Si2N2O in Cmc21, Al on Si's site next to a vacancy of N, in its lowest form at each charge by r²SCAN (remark: the supercell may bias an open shell's anisotropy; not checked against measurements) => strain derivative of the defect formation energy, dE_f/dε, for biaxial tension in the (001) plane, q = -1, E<sub>F</sub> at the VBM -22 meV/%, rate of change of formation energy with axial tensile strain, stress applied along [100] only, charge -1, electron chemical potential at the valence band maximum -53 meV/%
polar o-phase (Pca21) HfO<sub>2</sub> (011) film with 8 layers of metal ions and vacuum on both sides, polar axis c, with 1 × (NH2⁻ added on the positive face and H⁺ added on the negative face) per 37 Å² cell by HSE06 on r2SCAN+rVV10 geometries (remark: not checked against measurements; the bare film is only metastable) => energy of reaction of the pristine film with NH<sub>3</sub>, per charge pair formed on its faces (negative if exothermic) -2.133 eV
elementary step SiCl<sub>4</sub>(ads) → SiCl<sub>3</sub>(ads) + Cl(ads) on CO-precovered (5.7 nm⁻²) δ-Ni<sub>2</sub>Si(100) with Ni termination, indexed in the b < a < c setting, 1.05 nm² cell by RPBE//rev-vdW-DF2 (remark: the layer rearranges into a higher form than its reference, and a lower one may exist; the reactant is unbound in this method, so this means little) => E<sub>TS</sub> − E<sub>IS</sub>, with the adsorbed reactant as initial state 1.20 eV
Au_2 supported on β-Si<sub>3</sub>N<sub>4</sub> (10-10) with 4.5 NH<sub>2</sub> per nm² and 4.5 NH per nm², unreacted with the surface by r2SCAN+rVV10 (remark: this method missed its lab check; may include a change of the surface itself) => E(heaped or upright) − E(flat-lying) 0.80 eV
the gas-phase ligand exchange SiF4 + TiCl4 → SiClF3 + TiCl3F by ωB97M-V//ωB97X-D3(BJ) => κ<sub>Eckart</sub> (highest TS, 100 °C) 1, κ<sub>Eckart</sub> (highest TS, 200 °C) 1, κ<sub>Eckart</sub> (highest TS, 300 °C) 1, κ<sub>Eckart</sub> (highest TS, 400 °C) 1
HfZrO4 in P-1, Pd on Zr's site, an ordered alloy by r²SCAN (remark: the spin is unsure) => μ_Pd in the PAW sphere at defect charge state q = -3 0.74 μ_B
amorphous indium tungsten oxide (In:W = 14:1 in atomic ratio) with interstitial hydrogen, 156-atom sample no. 3, Fermi level at the conduction band minimum, against ½H2 by r²SCAN (remark: a learned potential made the glass; the activation energy is too high, to judge by measurements on In-Ga-Zn oxides) => ΔE<sub>f</sub>(min) + ΔE<sub>m</sub>(long-range) for charge state +1 -0.33 eV
non-crystalline In-Zn oxide of metal composition In:Zn = 2:1, In atom (bonded to 5 O; 3.40 Å from the defect) at an O vacancy (charge +2; the missing O was bonded to 3 In; nearest metals In at 2.0 Å, In at 2.0 Å, In at 2.2 Å, In at 3.4 Å and In at 3.4 Å) by r²SCAN (remark: not checked against measurements; a learned potential made the glass; without the cell's charged background, about 0.2 eV higher per unit of positive charge; with the core hole its sign may differ) => initial-state In 1s core-level binding energy shift relative to the In average in the defect-free film 0.00 eV, initial-state In 1s core-level shift (CLS) from the same atom's binding energy in the pristine structure -0.09 eV
Ge (germanium), Mn<sub>Ge</sub> center, at the measured lattice, charge -1, spin 2, about Cs symmetry, nucleus: Ge with 3 Ge at 2.43 to 2.44 Å and 1 Mn at 2.46 Å, 2.46 Å from the atom with the most spin by HSE06 => spin density integrated over the atom's Voronoi cell -0.014 electrons, net s-electron spin within the atom's projector augmented-wave sphere -0.005 electrons, p-projected spin magnetization within the atom's PAW sphere -0.036 electrons, d-orbital spin population in the atom's PAW sphere 0.007 electrons
chlorine transfer to the surface (WOCl<sub>4</sub>* → WOCl<sub>3</sub>* + Cl*) on tetragonal WSi<sub>2</sub>(112) with Si termination and an initial Cl adatom density of 6.4 nm⁻², 1.24 nm² cell by harmonic transition-state theory on RPBE//rev-vdW-DF2 (remark: the surface itself rearranges; the layer has a lower arrangement that the search missed; may include a further rebuilding of the surface; only an estimate, as no saddle converged; may be too fast, as any rise to the separated fragments isn't counted; the reactant is unbound in this method, so this means little) => log10 of the forward rate coefficient in s⁻¹ at 200 °C 4.1, log10 of the forward rate coefficient in s⁻¹ at 300 °C 5.6, log10 of the forward rate coefficient in s⁻¹ at 400 °C 6.7
BMe3 adsorbed on bare monoclinic ZrO2(-111), coverage 0.75 per nm², intact by r2SCAN+rVV10 => minimum C-Zr distance between adsorbate C and surface Zr 2.66 angstrom, minimum B-O distance between adsorbate B and surface O 1.58 angstrom, largest B-C bond length change upon adsorption 0.074 angstrom, largest C-H bond length change upon adsorption 0.017 angstrom
4H-carborundum in #186, (S<sub>C</sub> + Be<sub>Si</sub>) complex, 4H polytype, charge 0, on the C site with 4 Si at 1.89 Å and the Si site with 4 C at 1.89 to 1.90 Å, atom: S with 1 Be at 2.12 Å and 3 Si at 2.16 to 2.17 Å, part of the defect by r²SCAN => QTAIM atomic charge of S in the ground state -1.59 e
reaction Ir(CH2CHCHCH2)(Cp)* → Ir(CH2CHCHCH2)* + (Cp)* on Ir(211) precovered with 7.7 NH per nm², 1.82 nm² cell by RPBE//rev-vdW-DF2 (remark: the clean surface was searched harder than the layer; the clean surface's value is doubtful) => ΔΔE_TS (covered − clean, each vs. gas phase) 4.59 eV
cubic scandium sesquioxide in #206, In hopping between interstitial positions, path: the lowest for long-range travel, charge +3 by PBEsol (remark: a rival form or path lies close; not checked against measurements) => migration volume (positive if pressure raises the barrier) 7.6 Å3, strain derivative of the migration barrier for biaxial strain in the (001) plane (tensile positive), minimum over orientations -115 meV/%, biaxial strain sensitivity of the activation energy for migration, (001) plane, tension positive, signed maximum over orientations -65 meV/%, lowest (signed) strain coefficient of the migration energy among orientations, under uniaxial tension along [110] -64 meV/%, highest change in migration barrier per unit tensile strain over all orientations, uniaxial stress along [110] -1 meV/%
GaSb (gallium(III) antimonide), W<sub>Ga</sub> center, charge +1, 2 unpaired electrons, no free-carrier scattering, 1e20 defects/cm³ by PBEsol (partly with r2SCAN force constants) + T-matrix and Boltzmann transport (remark: the same calculation in r2SCAN missed its lab check on dopants that give free carriers; the defect's scattering is probably a little low; leaves out scattering by the defect's spin or reorientation; the host's gap nearly or wholly closes in this functional) => average inverse relaxation time for phonon-defect scattering at 0.5 THz 0.21 ns⁻¹, average inverse relaxation time for phonon-defect scattering at 1 THz 8.8 ns⁻¹, average inverse relaxation time for phonon-defect scattering at 1.5 THz 64 ns⁻¹, average inverse relaxation time for phonon-defect scattering at 2 THz 52 ns⁻¹, average inverse relaxation time for phonon-defect scattering at 3 THz 16 ns⁻¹
hexagonal lanthanum sesquioxide in #164, (Si<sub>La</sub> + N<sub>O</sub>) complex, charge +1, spin 1/2, on the O site with 6 La at a mean 2.73 Å, about Cs symmetry, nucleus: La with 6 O at 2.35 to 2.88 Å and 1 N at 2.75 Å, 2.75 Å from the atom with the most spin, mean of 2 alike by r2SCAN on HSE06 geometries (remark: this charge is never the stable one; the isotropic part lacks core polarization) => isotropic hyperfine constant a<sub>iso</sub> of ¹³⁹La -18.2 MHz, anisotropic ¹³⁹La hyperfine coupling constant b (A∥ = a + 2b) -1.67 MHz
non-crystalline Ga-Zn oxide of metal composition Ga:Zn = 1:1, Ga atom (neighbours O at 1.83, 1.85, 1.86 and 1.88 Å; nearest metal Ga at 3.02 Å; 4.72 Å from the defect) at an O vacancy holding one H (charge 0; as H on metal; the missing O was bonded to 2 Ga and 2 Zn; nearest metals Zn at 1.8 Å, Ga at 2.1 Å, Zn at 2.6 Å, Ga at 2.8 Å and Zn at 3.1 Å) by HSE06 on r2SCAN geometries (remark: a learned potential made the glass; it may ionize in a larger cell; this form is never the stable one in HSE06) => s-channel spin population in the atom's projector augmented-wave sphere 0.005 electrons, p-projected spin density integrated over the atomic PAW sphere 0.001 electrons, d-orbital spin population in the atom's PAW sphere 0.001 electrons
amorphous indium gallium zinc oxide with an atomic ratio of In:Ga:Zn = 5:1:3, In atom (bonded to 6 O; 3.95 Å from the defect) at an O vacancy holding one H (charge +1; as H on metal; the missing O was bonded to 2 In and 2 Zn; nearest metals In at 1.9 Å, Zn at 2.0 Å, Zn at 2.4 Å, In at 2.6 Å and Ga at 3.5 Å) by HSE06 on r2SCAN geometries (remark: such values missed their lab check, which had only other elements; a learned potential made the glass) => ¹¹⁵In C_Q 202 MHz
cubic W (wolfram) in #229, (311)-oriented surface, unreconstructed, vicinal to (211) by PBEsol (remark: not checked against measurements) => specific surface energy 4.05 J/m^2; vs experimental value: W (Im-3m): mean surface energy 2.9 J/m² (crystal-vapour)
non-crystalline Ga-Zn oxide of metal composition Ga:Zn = 5:1, O atom (bonded to 1 Ga and 2 Zn; 3.09 Å from the defect) at an O vacancy holding one H (charge -1; as H on metal; the missing O was bonded to 2 Ga and 1 Zn; nearest metals Ga at 1.4 Å, Ga at 1.8 Å, Zn at 2.8 Å, Ga at 3.2 Å and Ga at 3.3 Å) by HSE06 on r2SCAN geometries (remark: such values missed their lab check; a learned potential made the glass; metals trap two of the electrons) => NQCC C_Q for ¹⁷O 5.41 MHz
the reaction CH2C(CH)N* → CH2CCH* + N* on Al/Cu-terminated θ-CuAl2(101) by rev-vdW-DF2 (remark: this method missed its lab check; the surface itself rearranges) => E<sub>TS</sub> − E<sub>IS</sub>, with the adsorbed reactant as initial state 1.03 eV
SiO<sub>2</sub>/Si(001) stack, Si atom (bonded to 1 H at 1.49 Å and 3 Si at 2.31 to 2.53 Å; 3.9 Å from the defect's centre; 0.9 Å into the Si from the interface) at a regular Si-Si bond with added H (charge -1; 0.3 Å into the amorphous SiO2 from the interface) in a stack by HSE06 ΔSCF (remark: atoms' shifts narrowly missed their lab check; one small model of the interface; the passivant doesn't stay bonded at the defect; the frozen core made Si's shifts 12% too large in test molecules) => ΔE<sub>B</sub>(Si 2p) referenced to the mean E<sub>B</sub> inside the Si without the defect -1.10 eV
GaAs (F-43m) with Hg replacing 3.12% of the Ga atoms (6.9×10²⁰ cm⁻³), periodic array of neutral dopants, at the undoped r2SCAN lattice, no spin-orbit coupling by HSE06 on r2SCAN geometries (remark: not checked against measurements) => Fermi energy measured down from the top of the valence band in the dopant-free host with as many holes and a uniform neutralizing background 0.232 eV
α-cristobalite SiO2(101) with 4.9 single silanols per nm², reaction O-SiMe(NMe2)2* + H2O → O-SiMe(NMe2)(OH)* + HNMe2 (co-reactant's ligand exchange; following O-H* + SiMe(NMe2)3 → O-SiMe(NMe2)2* + HNMe2; the grafted Si is bonded to one O of the surface), 1.63 nm² cell by r2SCAN+rVV10 => energy of the slab's highest occupied state with respect to vacuum prior to reaction -5.12 eV, lowest unoccupied eigenvalue of the slab prior to the step (E<sub>vac</sub> = 0) -0.97 eV, ε<sub>HOMO</sub> of the product slab relative to the vacuum level after removal of any volatile product -5.57 eV, post-reaction slab LUMO (vs. vacuum, any volatile product removed) -1.18 eV
dissociation of adsorbed SiH<sub>3</sub>N(CH<sub>3</sub>)<sub>2</sub> into adsorbed SiH<sub>2</sub>N(CH<sub>3</sub>)<sub>2</sub> and H on the I-covered, Si-terminated NbSi<sub>2</sub>(10-12) surface (5.2 I nm⁻²), 1.53 nm² cell by RPBE//rev-vdW-DF2 (remark: an adsorbed state may be short-lived; the surface itself rearranges; the layer rearranges into a higher form than its reference, and a lower one may exist; no saddle, as the path falls straight to the products; the reactant is unbound in this method, so this means little; the top lies below the separated reactants or products) => barrier along the proposed path, relative to the adsorbed reactant -0.41 eV
an O vacancy with added NH near the interface of amorphous La2O3 on amorphous SiO2, 1.8 Å into the amorphous La2O3 from interface 1 by HSE06 (remark: one site in one model; the defect moves or rebonds away from this site; a lower structure may be missing; not checked against measurements) => binding energy relative to an isolated NH radical (positive if bound) with the Fermi level at midgap of amorphous La<sub>2</sub>O<sub>3</sub> 2.50 eV
non-crystalline In-Zn oxide of metal composition In:Zn = 1:5, In atom (neighbours O at 2.15, 2.16, 2.21, 2.22, 2.26 and 2.31 Å; nearest metal Zn at 2.98 Å; 5.68 Å from the defect) at an O vacancy holding one H (charge 0; as H on metal; the missing O was bonded to 1 In and 3 Zn; nearest metals Zn at 1.9 Å, Zn at 2.2 Å, Zn at 2.2 Å, In at 2.7 Å and Zn at 3.1 Å) by HSE06 on r2SCAN geometries (remark: a learned potential made the glass; it may ionize in a larger cell; this form is never the stable one in HSE06) => s-channel spin population in the atom's projector augmented-wave sphere 0.002 electrons, p-projected spin density integrated over the atomic PAW sphere 0.000 electrons, d-orbital spin population in the atom's PAW sphere 0.000 electrons
Al-O bond-breaking reaction in wet etching of Al silicate by aqueous HCl (cluster model Al(OH)<sub>2</sub>(H<sub>2</sub>O)-OSi(OH)<sub>3</sub>), 3 further explicit waters, etchant at 1 mol/L, its parts already together, a path on which the metal first binds the new group by B3LYP-D4/C-PCM (remark: this method missed its lab check; the metal has fewer neighbors than in many solids, so may react far more easily than its film; the metal may hold too few waters; ωB97M-V's barriers on metals are below measured ones; forms with a further bridge, which can be much lower, were left out) => Gibbs free energy increase at 25 °C between the two points that define the ωB97M-V barrier 49.2 kJ mol⁻¹
MeOH adsorbed on Si(100)-(2×1), with one Br on each dimer atom, coverage 0.85 per nm², intact by RPBE-D3//r2SCAN+rVV10 (remark: not checked against measurements) => adsorption energy, negative when adsorption is favourable -0.23 eV
amorphous indium gallium zinc oxide with an atomic ratio of In:Ga:Zn = 2:3:1, O atom (bonded to 3 In and 1 Ga; 2.53 Å from the defect) at an O vacancy with one H 5.5 Å away (charge +1; as H on metal; the missing O was bonded to 1 In and 2 Ga; the metals nearest to the vacant site are Ga at 1.8 Å, Ga at 2.1 Å, In at 2.3 Å, Ga at 2.8 Å and Ga at 3.3 Å) by HSE06 on r2SCAN geometries (remark: such values missed their lab check; a learned potential made the glass) => NQCC C_Q for ¹⁷O 2.85 MHz
GaN (gallium mononitride), (O<sub>N</sub> + Mn<sub>Ga</sub>) complex, charge +1, spin 2, about Cs symmetry, nucleus: Ga with 4 N at 1.93 to 1.95 Å, 3.23 Å from the atom with the most spin, mean of 2 alike by r2SCAN on HSE06 geometries (remark: the isotropic part lacks core polarization; in a test radical the isotropic part was over 25% off the all-electron value) => isotropic hyperfine parameter a(⁶⁹Ga) 18.6 MHz, axial hyperfine coupling constant b of ⁶⁹Ga (with A∥ = a + 2b) 1.21 MHz
aqueous hydrolysis of the silicon model compound Si(OH)<sub>3</sub>-SiH<sub>2</sub>SiH<sub>3</sub> at the Si-Si bond, 3 further explicit waters, in pure water, associative path by PBE0-D3(BJ)/SMD//B3LYP-D4 (remark: this method missed its lab check) => reactant-complex free energy at 25 °C, referenced to the free reactants 4.0 kJ mol⁻¹, ΔG for forming the first intermediate, an adduct, from the separate reactants at 25 °C 51.3 kJ mol⁻¹, Gibbs free energy of TS2 (Si–Si cleavage and H transfer) relative to the separated reactants at 25 °C 85.3 kJ mol⁻¹, G<sub>rel</sub> of intermediate 2 after bond scission and attachment of a new group to the center (25 °C, reference: separated reactants) 51.7 kJ mol⁻¹, G<sub>rel</sub> of the 3rd TS (2 H transfers, T = 25 °C, separated reactants as reference) 57.6 kJ mol⁻¹, Gibbs free energy of the product complex relative to the separated reactants at 25 °C -73.7 kJ mol⁻¹